Formula & Space group & Functional & Remark & Result & observed \\
\hline
Sc3SiS2(001) & No. 71 & RPBE & on (001), N next to Sc, H to Sc and Si & barrier to splitting gaseous NH3 in RPBE 0.54 eV; barrier to splitting adsorbed NH3 in RPBE 1.15 eV; transition-state energy for splitting NH3 in RPBE 0.54 eV; energy of NH3's fragments side by side in RPBE 0.17 eV & - \\
Zr16N17(0001) & No. 166 & r2SCAN & on (0001), O next to Zr, H to N & barrier to splitting gaseous H2O in r2SCAN 0.43 eV; barrier to splitting adsorbed H2O in r2SCAN 0.77 eV; transition-state energy for splitting H2O in r2SCAN 0.43 eV & - \\
GdPaZr6O16 & No. 1 & r2SCAN & - & shear modulus 82 GPa; Young's modulus 210 GPa & - \\
Al3Ti8N7 & No. 166 & r2SCAN & - & volume 10.9 Å³ per atom & - \\
Ho3Cu3AlSi2 & No. 189 & r2SCAN & - & mean energy of a set of vacancies 1.72 eV & - \\
NiIn6Hf(BO3)8 & No. 148 & HSE06 & - & computed band gap 4.84 eV & - \\
GdCu8Cd3Ge4AsTe4Se11 & No. 6 & r2SCAN+rVV10 & - & volume 24.1 Å³ per atom & - \\
chalcopyrite In0.5Ga0.5P & No. 122 & G0W0 with spin-orbit coupling & - & computed band gap 1.99 eV & In0.5Ga0.5P (phase not stated): band gap 1.8 eV \\